We ran HSE06 on Na as an interstitial at the interface of SiO2 on Si(001), rough model (1.69×10¹⁴ per cm²) (remark: an idealized interface; this method failed its lab check) and found that its segregation energy from bulk Si is -2.35 eV.
When Be substituting for Ga at the NiAl(001)/GaAs(001) interface (1.56×10¹⁴ per cm²) is calculated with r2SCAN (remark: the reference site may not be converged; a lone dopant may differ; an idealized interface; this method failed its lab check on Si and Ge), the E_seg (relative to bulk GaAs) is -0.45 eV.
We ran HSE06 on interfacial C_Si in the abrupt model of SiO2 on Si(111) (1.95×10¹⁴ per cm²) (remark: an idealized interface; this method failed its lab check) and found that its segregation energy from bulk Si is -0.88 eV and its ΔV_dopant (electron energy, SiO2 − Si) is -0.20 eV.
We ran r2SCAN on the Si/Si0.75Ge0.25(001) heterostructure with Te replacing an interfacial Ge or Si atom (0.83×10¹⁴ per cm²) (remark: the alloy is an ordered stand-in) and found that its E_seg (relative to bulk Si0.75Ge0.25) is 0.01 eV and its segregation energy from bulk Si is -0.04 eV.
When As replacing Si at the interface between C49-TiSi2(010) and Si(001) (0.84×10¹⁴ per cm²) is calculated with r2SCAN (remark: the contact is strongly strained; the reference site may not be converged; an idealized interface; this method failed its lab check), the segregation energy from bulk Si is -1.40 eV and the interface segregation energy relative to bulk C49-TiSi2 is -1.38 eV.
When platinum contact on GaN, Pt(001)/GaN(0001), with germanium on the gallium site at the interface (1.42×10¹⁴ per cm²) is calculated with r2SCAN (remark: the reference site may not be converged; a lone dopant may differ; an idealized interface; this method failed its lab check on Si and Ge), the E_seg (relative to bulk GaN) is -1.71 eV.
We ran HSE06 on Si0.5Ge0.5 on (001) Si with Se substitution for either Ge or Si at the interface (1.69×10¹⁴ per cm²) (remark: the alloy is an ordered stand-in) and found that its segregation energy from bulk Si is -0.02 eV, its E_seg (relative to bulk Si0.5Ge0.5) is -0.05 eV and its partitioning energy (bulk Si0.5Ge0.5 minus bulk Si) is 0.02 eV.
We ran HSE06 on Sc incorporated on Ga or In sites at the In0.25Ga0.75As/GaAs(001) heterojunction interface (1.56×10¹⁴ per cm²) and found that its E_seg (relative to bulk GaAs) is -0.26 eV, its E_seg (relative to bulk In0.25Ga0.75As) is 0.05 eV, its site-energy difference ΔE (In0.25Ga0.75As interior − GaAs interior) is -0.31 eV and its band offset shift (In0.25Ga0.75As − GaAs) is 0.01 eV.
We ran HSE06 on the Si0.5Ge0.5/Si(001) interface containing H interstitials (1.69×10¹⁴ per cm²) (remark: the alloy is an ordered stand-in) and found that its segregation energy from bulk Si is 0.00 eV, its E_seg (relative to bulk Si0.5Ge0.5) is -0.10 eV and its partitioning energy (bulk Si0.5Ge0.5 minus bulk Si) is 0.10 eV.
When Pd_Ni at the NiSi(101)/Si(111) interface (1.95×10¹⁴ per cm²) is calculated with r2SCAN (remark: a nearly equal site gives another shift; an idealized interface; this method failed its lab check), the E_seg (relative to bulk NiSi) is -0.17 eV and the ΔΦ_Bn (doped − undoped) is -0.02 eV.
When Te in place of Ge at the interface of GeO2 on Ge(001) (1.55×10¹⁴ per cm²) is calculated with HSE06 (remark: a lone dopant may differ; an idealized interface; this method failed its lab check), the segregation energy from bulk Ge is -1.58 eV and the ΔV_dopant (electron energy, GeO2 − Ge) is -0.09 eV.
When Si0.5Ge0.5 on (110) Si with As substitution for either Ge or Si at the interface (1.19×10¹⁴ per cm²) is calculated with r2SCAN (remark: the alloy is an ordered stand-in), the segregation energy from bulk Si is 0.01 eV, the E_seg (relative to bulk Si0.5Ge0.5) is -0.02 eV and the partitioning energy (bulk Si0.5Ge0.5 minus bulk Si) is 0.02 eV.